First-principles data

| Formula | Symmetry | System | Method | Remark | Largest spin moment on one atom [μB] |
|---|---|---|---|---|---|
| Ta3NbO10 | Amm2 | neutral Ta vacancy (site 2 of 3), 28-atom cell | GGA-PBEsol | doubtful | 0.954 |
| HfTi3O8 | Cmmm | N substituting for O (site 2 of 3), 12.5% N | GGA-PBEsol | doubtful | 0.242 |
| orthorhombic ordered MnGa0.5Al0.5 | Pmmm | (110) slab, thickness t = 13.0 Å | WC | - | 2.865 |
| W2MoReSeS7 | - | two-dimensional structure | r²SCAN | - | 0.485 |